F-transfer step from adsorbed AlF3 to the Rh(100) surface, AlF3* → AlF2* + F* by RPBE//rev-vdW-DF2 (remark: this method puts whole depositions too far uphill) -> reaction energy for separately adsorbed reactants and products 0.79 eV